Simulation summary

RPBE predicts that O diffusion along the Mo(110)/β-Si₃N₄(0001) coincidence interface (coincidence-site match of 15:2 surface cells, θ = 19.5°, Si₃N₄ strain 3.6%, 1.5%) (remark: the same calculation in r2SCAN missed its lab check; an idealized interface; metastable, as the host can rebuild around the defect; some host atoms leave their sites in the lowest form) has an energy of the interstitial O above the most stable state of O there of 0.00 eV.